MACE-MPA-0 (machine-learned potential) run on ordered WS1.5Se0.5, 2D sheet, ε = +1.5% along the shortest lattice translation, zero transverse strain finished: strain energy = 2.635 meV per atom, uniaxial stress (tension positive) = 1.858 N/m
MEAM (force field) run on intermetallic FeCoNi (Imm2, No. 44), under uniaxial strain of +1.5% in the [010] direction finished: strain energy = 0.938 meV per atom, uniaxial stress (+ tensile, − compressive) = 1.812 GPa
PET-MAD-S 1.6 (machine-learned potential) run on rubidium copper telluride (RbCu4Te3) (P4/mmm, No. 123), +4.5% biaxial strain parallel to (001) finished: strain energy = 11.42 meV per atom, avg. in-plane stress (+ = tension) = 1.532 GPa
EAM (force field) run on intermetallic FePtCo6 (P4/mmm, No. 123), +5.4% [001]/[100] shear strain finished: strain energy = 10.57 meV per atom, shear stress τ = 5.527 GPa
SCAN run on ordered Sn0.25Si0.75 (R3m, No. 160), under uniaxial strain of -1.5% in the [0001] direction finished: strain energy = 2.667 meV per atom, uniaxial stress (+ tensile, − compressive) = -2.404 GPa
PET-MAD-S 1.6 (machine-learned potential) run on PbSi7C8 (P3m1, No. 156), under uniaxial strain of +1.5% in the [0001] direction finished: strain energy = 3.165 meV per atom, uniaxial stress (+ tensile, − compressive) = 5.972 GPa
DFT-PBEsol run on ordered In0.75Al0.25As (R3m, No. 160), +1.5% (0001) biaxial strain, out-of-plane dimension fixed finished: strain energy = 5.283 meV per atom, avg. in-plane stress (+ = tension) = 2.001 GPa
PET-MAD-S 1.6 (machine-learned potential) run on ZrMoCS (P-6m2, No. 187), -0.5% biaxial strain parallel to (0001) finished: strain energy = 0.622 meV per atom, avg. in-plane stress (+ = tension) = -1.383 GPa
EAM (force field) run on ordered W0.25Mo0.75 (Pmma, No. 51), under uniaxial strain of +2.4% in the [001] direction finished: strain energy = 9.299 meV per atom, uniaxial stress (+ tensile, − compressive) = 7.922 GPa
PET-OMAD-S (machine-learned potential) run on ordered Sc0.5Ga0.5N (P3m1, No. 156), +3% biaxial strain parallel to (11-20) finished: strain energy = 17.88 meV per atom, avg. in-plane stress (+ = tension) = 7.456 GPa
SevenNet-0 (machine-learned potential) run on palladium bismuth sulfide (Pd3Bi2S2) (R-3m, No. 166), +1.2% [0001]/[1-100] shear strain finished: strain energy = 0.134 meV per atom, shear stress τ = 0.166 GPa
PET-OMat-S+D3(BJ) (machine-learned potential) run on ordered Sc0.5In0.25Al0.25N (C2/m, No. 12), +4.5% [100]/[010] shear strain finished: strain energy = 6.561 meV per atom, shear stress τ = 4.321 GPa
revPBE run on orthorhombic KNbO3, +3% [001]/[010] shear strain finished: strain energy = 0.202 meV per atom, shear stress τ = 0.235 GPa
revPBE run on SnSb2S2Te2, 2D sheet, in-plane strain: +2%, biaxial finished: strain energy = 4.539 meV per atom, average in-plane stress (tensile positive) = 1.742 N/m
PBE+D3 run on ordered Mg0.5Zn0.5O (R3m, No. 160), +1.6% (0001) biaxial strain, out-of-plane dimension fixed finished: strain energy = 5.589 meV per atom, avg. in-plane stress (+ = tension) = 4.407 GPa
DFT-PBEsol run on ordered Si0.5Ge2.5N4 (Pm, No. 6), under uniaxial strain of -0.75% in the [001] direction finished: strain energy = 0.471 meV per atom, uniaxial stress (+ tensile, − compressive) = -1.634 GPa
PET-OMat-S (machine-learned potential) run on WC-type NbN (P-6m2, No. 187), -0.8% biaxial strain parallel to (10-10) finished: strain energy = 3.088 meV per atom, avg. in-plane stress (+ = tension) = -5.778 GPa
PET-OMat-S (machine-learned potential) run on hafnium niobium oxide (HfNbO4) (P-4m2, No. 115), under uniaxial strain of -1% in the [001] direction finished: strain energy = 0.783 meV per atom, uniaxial stress (+ tensile, − compressive) = -2.278 GPa
MACE-MPA-0 (machine-learned potential) run on β′-AgZn, under uniaxial strain of +2.25% in the [110] direction finished: strain energy = 1.121 meV per atom, uniaxial stress (+ tensile, − compressive) = 1.059 GPa
DFT-PBE run on ordered LaCl1.5Br1.5 (Pm, No. 6), +1.8% [010]/[001] shear strain finished: strain energy = 0.645 meV per atom, shear stress τ = 0.384 GPa
DFT-r2SCAN run on intermetallic Ni2Cu3 (C2/m, No. 12), under uniaxial strain of -3% in the [100] direction finished: strain energy = 8.557 meV per atom, uniaxial stress (+ tensile, − compressive) = -8.403 GPa
DFT-PBEsol run on Al2TiO5 (Cmc21), +1% uniaxial strain along [010] finished: strain energy = 0.769 meV per atom, uniaxial stress (+ tensile, − compressive) = 2.662 GPa
AIREBO (force field) run on C, 2D sheet, uniaxial ΔL/L_0 = +1% along the in-plane direction orthogonal to a shortest lattice vector finished: strain energy = 2.376 meV per atom, uniaxial stress (tension positive) = 3.093 N/m
DFT-r2SCAN run on Sn2ZrTiO6 (Pmm2), -3% uniaxial strain along [010] finished: strain energy = 5.141 meV per atom, uniaxial stress (+ tensile, − compressive) = -3.902 GPa
PET-MAD-S 1.6 (machine-learned potential) run on ordered Hf0.75Ti0.25S0.25Se1.75, 2D sheet, in-plane strain: +2%, biaxial finished: strain energy = 7.819 meV per atom, average in-plane stress (tensile positive) = 1.505 N/m
EAM (force field) run on omega-Ti, -0.8% biaxial strain parallel to (11-20) finished: strain energy = 1.317 meV per atom, avg. in-plane stress (+ = tension) = -1.534 GPa
PET-MAD-S 1.6 (machine-learned potential) run on Ge5Si (Imm2, No. 44), under uniaxial strain of -3% in the [100] direction finished: strain energy = 7.247 meV per atom, uniaxial stress (+ tensile, − compressive) = -3.549 GPa
PET-OMat-S (machine-learned potential) run on CoWP (Pnma), +1.2% biaxial strain in the (001) plane finished: strain energy = 4.635 meV per atom, avg. in-plane stress (+ = tension) = 5.007 GPa
DFT (LDA) run on Pb3Sn2S5 (C2/m), +3.38% shear strain between [100] and [010] finished: strain energy = 1.789 meV per atom, shear stress τ = 0.685 GPa
DFT-PBE run on rhombohedral BaTiO3, under uniaxial strain of -1.2% in the [1-100] direction finished: strain energy = 0.612 meV per atom, uniaxial stress (+ tensile, − compressive) = -1.327 GPa
DFT (LDA) run on SnGe5 (C2/m), +0.5% biaxial strain in the (001) plane finished: strain energy = 0.505 meV per atom, avg. in-plane stress (+ = tension) = 0.669 GPa
CHGNet 0.3.0 (machine-learned potential) run on magnesium zinc oxide (MgZn2O3) (P3m1, No. 156), -1% biaxial strain parallel to (0001) finished: strain energy = 1.340 meV per atom, avg. in-plane stress (+ = tension) = -1.757 GPa